compound	space group	method	remark	energy relative to the composition-weighted average of SnHg3Se4 and SnCd3Se4 in their I-42m forms [meV per atom]
SnCdHg2Se4	I-42m, #121	DFT (LDA)	doubtful: it includes the strain energy of another functional's geometry	2.836